Crystal  Symmetry  Case  Theory  Remark  Result
YNiCu  P-6m2  -  MACE-MPA-0 (machine-learned potential)  -  bulk modulus K 83 GPa
InGa4P3Sb2  R3m  +3% equibiaxial strain in (0001)  SG4  -  strain energy 17.27 meV/atom; mean in-plane stress σ_∥ (positive = tensile) 3.719 GPa
Ir2CdAl  P4/mmm  -  vdW-DF3-opt2  -  near-Fermi-level density of states (DOS, window half-width ≈ 0.2 eV) 0.359 states/eV per atom; mean Fermi velocity ⟨v_F⟩ 6.847 10⁵ m/s
Zn2SSe  I-42d  -  r2SCAN+D4  -  enthalpy of formation -0.94 eV per atom
Cd3HgZn3Se7  R3m  -  Stillinger-Weber (force field)  -  Voigt–Reuss–Hill shear modulus 28.11 GPa; E_Hill 72.76 GPa; elastic constant C11 107.3 GPa; elastic constant C12 42.57 GPa; elastic constant C13 35.02 GPa; elastic constant C33 93.57 GPa
AlB2PAs2  Imm2  under uniaxial strain of +1% in the [010] direction  GW (G0W0 from PBE)  -  computed E_g (direct) 1.894 eV
Ga3AlP3As  R3m  -  PET-OMat-S (machine-learned potential)  -  volume 21.5 Å³ per atom
W2P  I4/mcm  cell parameters taken from W2B  HSE12s  -  lowest optical phonon frequency at Γ (imaginary shown as negative) 154.2 cm⁻¹
CaCd2Zn2Te5  Imm2  -  LDA  -  average electron effective mass 0.10 m_0
Tl2ZnSiTe4  I-42m  -  PBEsol  -  bulk modulus K 29 GPa
MnCdSe2  R-3m  -  AM05  -  magnetization M 0.63 μB per atom
ScIn2AlN4  Cmmm  under uniaxial strain of -2% in the [001] direction  HSE06  -  computed E_g (direct) 2.341 eV
CdZn3Se2Te2  Pm  -  SOGGA  -  average electron effective mass 0.08 m_0
Rb3NbO4  Imm2  -  r2SCAN  -  lowest optical phonon frequency at Γ (imaginary shown as negative) -79.36 cm⁻¹; ⟨ε_∞⟩ 2.572; orientationally averaged refractive index in the long-wavelength limit 1.604
alpha-Li2O  -  (110) in-plane biaxial strain of +2.4%, no out-of-plane cell relaxation  r2SCAN-L  doubtful: the result may have an error that comes from the set-up or the analysis  mean in-plane stress σ_∥ (positive = tensile) 5.042 GPa
InAl5N4P2  P3m1  cell parameters taken from GaAl5N4P2  LDA  -  near-Fermi-level density of states (DOS, window half-width ≈ 0.4 eV) 0.147 states/eV per atom
La2ZnCu3  Pmm2  -  r2SCAN  -  mass density 6.970 g/cc; average nearest-neighbor distance 2.712 angstrom; lattice constant a 3.862 angstrom; unit cell dimension b 4.374 angstrom; unit-cell edge length c 7.529 angstrom; mean Zn-site bond distance (CN = 3) 2.520 angstrom
Sr3Fe2O5  Immm  at p = 4 GPa  HSE06  -  magnetization M 0.80 μB per atom
MoTa2V3C3  P3m1  -  r2SCAN+SOC  -  computed energy band gap 0.00 eV
hcp Al  P63/mmc  under uniaxial strain of +0.8% in the [0001] direction  PBEsol  -  lowest optical phonon frequency at Γ (imaginary shown as negative) 142.2 cm⁻¹
Mg2CdZnTe4  P-42m  -  PBEsol+U  -  Debye temperature derived from elastic moduli 182.1 K
NaMoTl2F6  Fm-3m  -  r2SCAN  -  lowest optical phonon frequency at Γ (imaginary shown as negative) 25.94 cm⁻¹
Pd2B  Pnnm  under uniaxial strain of +1% in the [001] direction  HSE06  -  near-Fermi-level density of states (DOS, window half-width ≈ 0.2 eV) 0.212 states/eV per atom; strain energy 0.714 meV/atom; uniaxial normal stress (compression negative) 1.575 GPa
ScPtAs  F-43m  -  PET-OMAD-S (machine-learned potential)  -  bulk modulus K 121 GPa